First-principles data

Within transition-state theory on rev-vdW-DF2//r2SCAN+rVV10, the reaction [C6H5N]H* + Ru(EtCp)2 → [C6H5N]Ru(EtCp)* + EtCpH (Ru(EtCp)2 = bis(ethylcyclopentadienyl)ruthenium) at a full inhibitor layer of aniline (bound by aniline → C6H6N* + H*; 1.4 per nm²), less one molecule per cell, on dried a-SiO2 with strained, exposed Si sites and 1.4 free OH/nm² (1.45 nm² surface unit cell, gas-phase pressure of 10 Pa) (remark: not checked against measurements; crowded by its periodic images; one patch of a glass that a learned potential made; the slab has a lower form; with estimated vibrations) is found to have a log10 of the rate constant of the reaction from the adsorbed state in s⁻¹ (250 °C) of -16.0.
The reaction O-H* + Hf(MeCp)2Me2 → O-Hf(MeCp)Me2* + MeCpH (Hf(MeCp)2Me2 = dimethylbis(methylcyclopentadienyl)hafnium) on TiN(111) with θ(O) = 1 at the next N sites and θ(H) = 1/3 on top of the O (1.62 nm² surface unit cell, gas-phase pressure of 10 Pa) was studied in transition-state theory on rev-vdW-DF2//r2SCAN+rVV10 (remark: this method missed its lab check on sticking probabilities; a higher saddle may lie on the way; an unconfirmed saddle; with estimated vibrations), where its log10 of the rate constant of the reaction from the adsorbed state in s⁻¹ (250 °C) equals -2.3.
The reaction [C6H6N]* + CoCp2 → C5H5* + [C6H6N]Co(C5H5)* (CoCp2 = bis(cyclopentadienyl)cobalt) at a full inhibitor layer of aniline (bound by aniline → C6H6N* + ½ H2; 1.9 per nm²) on Ru (0001), bare (1.57 nm² surface unit cell, gas-phase pressure of 10 Pa) was studied in transition-state theory on optB88-vdW//r2SCAN+rVV10 (remark: not checked against measurements; with estimated vibrations), where its log10 of the rate constant of the reaction from the adsorbed state in s⁻¹ (250 °C) equals 5.2.
The reaction Ru(tmm)(CO)3 → Ru(tmm)(CO)2* + CO (Ru(tmm)(CO)3 = tricarbonyl(trimethylenemethane)ruthenium) at a full inhibitor layer of (dimethylamino)trimethylsilane (bound by SiMe3(NMe2) + H* → SiC3H9* + C2H7N; 2.3 per nm²) on rutile SnO2(110) with 4.7 nm⁻² terminal OH and 4.7 nm⁻² bridging OH (1.29 nm² surface unit cell, gas-phase pressure of 10 Pa) was studied in transition-state theory on HSE06-D3(BJ)//r2SCAN+rVV10 (remark: not checked against measurements; from a constrained structure, not a true saddle; its electronic state is in doubt; sensitive to the slab's thickness; with estimated vibrations), where its log10 of the rate constant of the reaction from the adsorbed state in s⁻¹ (250 °C) equals -34.4.
Within transition-state theory on rev-vdW-DF2//r2SCAN+rVV10, the reaction Si(nPr)(OMe)3 → C6H15O3Si* + H* (by C-H scission, with the H going to the surface's N; Si(nPr)(OMe)3 = trimethoxy(propyl)silane) on bare cubic TaN(100), distorted (1.54 nm² cell, gas at 10 Pa) (remark: this method missed its lab check on sticking probabilities; a structure isn't fully relaxed; its electronic state is in doubt; the ideal slab's distortion is peculiar to this cell; with estimated vibrations) is found to have a log10 of the rate constant of the reaction from the adsorbed state in s⁻¹ (250 °C) of -2.7.
Within transition-state theory on rev-vdW-DF2//r2SCAN+rVV10, the reaction N-H* + MoCl5 → N-MoCl4* + HCl on aminated (001) facet of monoclinic HfO2 with bridge sites occupied by NH2 at 3.8 groups/nm² and OH at 3.8 groups/nm² (1.06 nm² surface unit cell, gas-phase pressure of 10 Pa) (remark: this method missed its lab check on sticking probabilities; other bonds change too; the adsorbed molecule has a nearly broken bond; the slab has a lower form; with estimated vibrations) is found to have a log10 of the rate constant of the reaction from the adsorbed state in s⁻¹ (250 °C) of 4.4.
Within transition-state theory on rev-vdW-DF2//r2SCAN+rVV10, the reaction Ge-H* + MoOCl4 → Ge-MoOCl3* + HCl on Ge(100)-(2×1), with one H on each dimer atom (1.28 nm² cell, gas at 10 Pa) (remark: this method missed its lab check on sticking probabilities; an electron probably moves on adsorption; the path was followed in a higher electronic state; with estimated vibrations) is found to have a log10 of the rate constant of the reaction from the adsorbed state in s⁻¹ (250 °C) of 3.5.
Within transition-state theory on optB88-vdW//r2SCAN+rVV10, the reaction [C4H9O3P]H* + Ru(EtCp)2 → [C4H9O3P]Ru(EtCp)* + EtCpH (Ru(EtCp)2 = bis(ethylcyclopentadienyl)ruthenium) at a full inhibitor layer of butylphosphonic acid (bound by BuPO3H2 → PC4H10O3* + ½ H2; 5.4 per nm²) on Co (0001), bare (1.47 nm² surface unit cell, gas-phase pressure of 10 Pa) (remark: not checked against measurements; from a constrained structure, not a true saddle; with estimated vibrations) is found to have a log10 of the rate constant of the reaction from the adsorbed state in s⁻¹ (250 °C) of -61.4.
The reaction Mo(CO)6 → MoC6O6(NH2)* (in which the surface's Si-N bond parts, with what it took from the surface in brackets) on (2×1)-reconstructed Si(100) with each dimer capped by one NH2 and one H (NH2 groups all on the same side of the row) (1.18 nm² surface unit cell, gas-phase pressure of 10 Pa) was studied in transition-state theory on rev-vdW-DF2//r2SCAN+rVV10 (remark: this method missed its lab check on sticking probabilities; with estimated vibrations), where its log10 of the rate constant of the reaction from the adsorbed state in s⁻¹ (250 °C) equals 0.6.
The reaction [C8H18O3P]* + MoCl5 → Cl* + [C8H18O3P]MoCl4* at a full inhibitor layer of octylphosphonic acid (bound by OctPO3H2 → PC8H18O3* + ½ H2; 5.4 per nm²), less one molecule per cell, on W (110), bare (1.48 nm² surface unit cell, gas-phase pressure of 10 Pa) was studied in transition-state theory on rev-vdW-DF2//r2SCAN+rVV10 (remark: not checked against measurements; from a constrained structure, not a true saddle; the adsorbed precursor is ionized, so this holds only at about one per cell; the reference layer relaxed to a lower form; with estimated vibrations), where its log10 of the rate constant of the reaction from the adsorbed state in s⁻¹ (400 °C) equals 10.9 and its log10 of the forward rate per site in s⁻¹, ignoring the reverse reaction (400 °C) equals 4.1.
The reaction Ru(tmm)(CO)3 → Ru(tmm)(CO)2* + CO (Ru(tmm)(CO)3 = tricarbonyl(trimethylenemethane)ruthenium) at a full inhibitor layer of pinacolborane (bound by HBpin + H* → BC6H12O2* + H2; 1.7 per nm²) on amorphous Si3N4, surface groups: 4.3 NH2/nm² + 4.3 NH/nm² (1.16 nm² surface unit cell, gas-phase pressure of 10 Pa) was studied in transition-state theory on ωB97M-V//r2SCAN+rVV10 (remark: not checked against measurements; from a constrained structure, not a true saddle; its edge-sharing tetrahedra may be unusually reactive; one patch of a glass that a learned potential made; the constraint may raise the top; the slab has a lower form; with estimated vibrations), where its log10 of the rate constant of the reaction from the adsorbed state in s⁻¹ (250 °C) equals -13.7.
Within transition-state theory on rev-vdW-DF2//r2SCAN+rVV10, the reaction Ru(tmm)(CO)3 → Ru(tmm)(CO)2* + CO* (Ru(tmm)(CO)3 = tricarbonyl(trimethylenemethane)ruthenium) at a full inhibitor layer of butylphosphonic acid (bound by BuPO3H2 → PC4H10O3* + ½ H2; 4.8 per nm²) on Pt (111), bare (1.67 nm² surface unit cell, gas-phase pressure of 10 Pa) (remark: not checked against measurements; from a constrained structure, not a true saddle; the inhibitors move aside, over an unknown barrier; with estimated vibrations) is found to have a log10 of the rate constant of the reaction from the adsorbed state in s⁻¹ (250 °C) of -21.2.
The reaction O-H* + Si(nPr)(OMe)3 → O-Si(nPr)(OMe)2* + MeOH (Si(nPr)(OMe)3 = trimethoxy(propyl)silane) on amorphous TiO2 with 4.1 OH per nm² (1.46 nm² cell, gas at 10 Pa) was studied in transition-state theory on optB88-vdW//r2SCAN+rVV10 (remark: r2SCAN+rVV10 missed its lab check on sticking probabilities; one patch of a glass that a learned potential made; the saddle covers only part of the step; the saddle may be that of another motion), where its log10 of the rate constant of the reaction from the adsorbed state in s⁻¹ (250 °C) equals 6.6 and its log10 of the reaction probability per collision (250 °C) equals -0.6.
Within transition-state theory on optB88-vdW//r2SCAN+rVV10, the reaction Ir(MeCp)(chd) → Ir(MeCp)* + chd* (Ir(MeCp)(chd) = (1,3-cyclohexadiene)(methylcyclopentadienyl)iridium) on Cu (111), bare (0.88 nm² surface unit cell, gas-phase pressure of 10 Pa) (remark: r2SCAN+rVV10 missed its lab check on sticking probabilities; with estimated vibrations) is found to have a log10 of the rate constant of the reaction from the adsorbed state in s⁻¹ (250 °C) of 4.7.
Within transition-state theory on rev-vdW-DF2//r2SCAN+rVV10, the reaction Ru(EtCp)2 → C14H17Ru* + H* (by C-H scission, and then H2O leaves to the gas; Ru(EtCp)2 = bis(ethylcyclopentadienyl)ruthenium) at a full inhibitor layer of butanethiol (bound by BuSH + OH* → C4H9S* + H2O; 4.1 per nm²), less one molecule per cell, on amorphous MoO3 with 4.1 OH per nm² (a model of molybdenum's native oxide) (1.46 nm² cell, gas at 10 Pa) (remark: not checked against measurements; one patch of a glass that a learned potential made; with estimated vibrations) is found to have a log10 of the rate constant of the reaction from the adsorbed state in s⁻¹ (250 °C) of -6.8.
The reaction HfCl4 → HfCl3* + Cl* at a full inhibitor layer of aniline (bound by aniline → aniline*; 0.9 per nm²) on amorphous Al2O3 bearing 7.2 fluorine atoms per square nanometer (1.11 nm² surface unit cell, gas-phase pressure of 10 Pa) was studied in transition-state theory on ωB97M-V//r2SCAN+rVV10 (remark: not checked against measurements; one patch of a glass that a learned potential made; the slab has a lower form; with estimated vibrations), where its log10 of the rate constant of the reaction from the adsorbed state in s⁻¹ (250 °C) equals 10.9.